Calculated properties

| compound | space group | method | remark | result |
|---|---|---|---|---|
| rhombohedral La1 Rh3 Si7 | R-3c, No. 167 | DFT (r2SCAN) | - | absorption of a small sphere in water (400 to 700 nm) 7.6 μm²/μm³; absorption of a small sphere in water (700 to 1350 nm) 2.9 μm²/μm³ |
| hexagonal Ag5 Cu3 F12 | P-62m, No. 189 | r2SCAN+U | - | site moments (Cu) 0.80 μB |
| orthorhombic Nb1 Rh5 Zr2 | Pbam, No. 55 | DFT (r2SCAN) | - | states at the Fermi level per eV per atom of its element (Zr 4d) 0.25; states at the Fermi level per eV per atom of its element (Nb 4d) 0.74; states at the Fermi level per eV per atom of its element (Rh 4d) 0.33 |
| monoclinic Se2 Si1 Sr2 Te2 | P2_1/m, No. 11 | r2SCAN+rVV10 | - | gap slope with pressure -99.9 meV/GPa; computed gap slope with log volume 3.41 eV; computed least direct gap slope with log volume 1.43 eV; hydrostatic bulk modulus 34.1 GPa |
| orthorhombic Ir6 Pt1 W5 | Immm, No. 71 | DFT (r2SCAN) | - | interband ε2 (3 eV) 26; interband ε2 (5 eV) 14 |
| orthorhombic Ba1 Ni2 P3 | Cmcm, No. 63 | DFT (r2SCAN) | metallic, and in good metals electrons carry most of the heat | bulk over shear modulus 1.83; longitudinal sound speed 4.59 km/s; transverse sound speed 2.58 km/s; mean sound speed 2.87 km/s; Debye temperature 319 K; minimum lattice thermal conductivity 0.75 W/(m K) |
| double perovskite BaNdMn2O6 | - | r2SCAN+U | 4f levels left out | net moment without 4f moments 7 μB per formula unit; magnetisation without 4f moments 0.69 T; spin polarisation at Fermi level percent without 4f moments 100 |
| monoclinic Cs1 Se8 V5 | C2/m, No. 12 | DFT (r2SCAN) | - | field gradient Vzz (Cs) 9.47 ×10²¹ V/m²; field gradient's asymmetry (Cs) 0.39; quadrupole coupling size (Cs) 0.785 MHz; highest NQR line (Cs) 0.166 MHz |